DFT results

Within PBE+D3(BJ), a P atom occupying a Se lattice site (P_Se) (site 2 of 2) in Ga3InSe2S2 [P3m1, no. 156] (1 in 8) (remark: doubtful) is found to have a total magnetic moment per cell of 0.220 μ_B and a maximum spin magnetic moment on a single atom of 0.029 μ_B. Within GGA-PBEsol, the (110) face of PtSc2Li [Fm-3m, no. 225] (4.6 Å film) is found to have a DOS within ~0.2 eV of EF of 1.350 states/eV per atom. A neutral vacant O site (Va_O) (next to 2 Zr) in TiZrBa2O6 [P4mm, no. 99] (40-atom cell) was studied in LDA, where its mean outward displacement of first-shell atoms from the defect site equals 0.017 Å and its largest displacement magnitude among host-lattice atoms equals 0.097 Å. The (0001) face of ilmenite-type zinc tin trioxide [R-3, no. 148] (9.5 Å film) was studied in HSE06@PBE, where its ionisation energy equals 8.30 eV. Within LDA, the (001) surface of YNbO4 [P2/c] (8.0 Å film) is found to have an ionisation energy of 7.50 eV. Within PBE+D3(BJ), an Al atom occupying a Pt lattice site (Al_Pt) (next to 6 Se) in PtSSe [P3m1, no. 156] (1 in 8) is found to have a substitution energy E_sub of -0.90 eV. Within GGA-PBEsol, the (010) face of AlGa [Cm, no. 8] (5.9 Å film) is found to have a DOS within ~0.2 eV of EF of 0.473 states/eV per atom. antimony tritelluride (Sb2Te3) [Pnma, no. 62] was studied in PBE+D3(BJ), where its reciprocal of the direction-averaged inverse hole effective mass equals 1.282 m_e. When Sb2Te3 (R-3m) is measured, the hole mass is 0.34 m_e (lower valence band, pocket principal axis m2). A neutral vacant Ge site (Va_Ge) (site 2 of 2) in GeSi2 [P3m1, no. 156] (24-atom cell, Ge-rich) was studied in MACE-MPA-0 (machine-learned potential), where its defect formation enthalpy ΔHf equals 2.10 eV. The (010) face of Sn8AuPd [C222, no. 21] (11.7 Å film) was studied in GGA-PBE, where its mean nearest-neighbor separation equals 2.818 Å, its separation of the film's two opposite outermost atomic planes equals 8.664 Å and its min. internuclear distance equals 2.781 Å. The (010) face of Ti2ZrHfO8 [Imm2, no. 44] (10.1 Å film) was studied in r²SCAN, where its ionisation energy equals 7.43 eV. A neutral vacant O site (Va_O) in tungstic oxide (WO3) [Pm-3m, no. 221] (32-atom cell) was studied in vdW-DF-C09 (remark: doubtful: the moment doesn't fit the electron count, so bands are partly filled on this k-mesh), where its total magnetic moment per cell equals 0.641 μ_B and its maximum spin magnetic moment on a single atom equals 0.112 μ_B. The (100) face of hafnium germanate (HfGeO4) [Cmmm, no. 65] (12.9 Å film) was studied in HSE06@PBE, where its ionisation energy equals 9.12 eV. Within MACE-MPA-0 (machine-learned potential), an As atom occupying a Sn lattice site (As_Sn) (6-fold site) in Sn7Zr10 [P-31m, no. 162] (1 in 14) is found to have a substitution energy E_sub of -2.32 eV. Within LDA, the (001) face of Au2Nb3 [I4/mmm, no. 139] (7.6 Å film) is found to have a theoretical VBM–CBM gap of 0.00 eV. The (001) face of rock-salt scandium mononitride [Fm-3m, no. 225] (15.8 Å film) was studied in LAK, where its ionisation energy equals 3.85 eV.